DFT results

## amorphous SiO2 with 4.1 OH/nm², reaction O-H* + Hf(NMe2)4 → O-Hf(NMe2)3* + HNMe2 (Hf(NMe2)4 = tetrakis(dimethylamido)hafnium) at a full inhibitor layer of trimethoxy(propyl)silane (bound by Si(nPr)(OMe)3 + H* → SiC5H13O2* + CH4O; 2.8 per nm²), 1.45 nm² supercell, gas pressure 10 Pa
transition-state theory on r2SCAN+rVV10 results
remark: not checked against measurements; from a constrained structure, not a true saddle; one patch of a glass that a learned potential made; the slab has a lower form; with estimated vibrations
log10(r_net / s⁻¹) per site at 150 °C, competing reactions neglected: -24.6
log10(r_net / s⁻¹) per site at 250 °C, competing reactions neglected: -21.0
log10(r_net / s⁻¹) per site at 350 °C, competing reactions neglected: -18.4

## single Sn atom on free-standing graphene with an N-doped divacancy (4 rim C atoms replaced by N)
r2SCAN+rVV10 results
remark: this method missed its lab check
E_b at the lowest-energy site, relative to the free atom (positive = bound): 5.36 eV
energy at the top of the pass-through barrier, relative to the atom far from the sheet: -2.05 eV
relative energy of the deepest site (zero: Sn atom in its bulk): -1.97 eV
transition-state energy of through-layer migration, bulk tin as reference: 1.34 eV
energy of the lowest-energy site referenced to the adatom on the pristine sheet: -4.90 eV
energy relative to an adatom on the pristine sheet at the transition state for passing through: -1.59 eV

## InGaZnO4 (amorphous, low density, 5.24 g/cm³), Ga atom (bonded to 4 O at 1.83 to 1.86 Å), pristine, quenched model 7
r2SCAN results
remark: such values missed their lab check; a learned potential made the glass
⁷¹Ga C_Q: 12.8 MHz
electric field gradient asymmetry parameter: 0.42

## Cu2P7 (space group C2/m)
optB88-vdW//rev-vdW-DF2 results
remark: not checked against measurements
ΔH_f(298 K) from Cu(s) and P(s, black), harmonic approximation: -0.115 eV per atom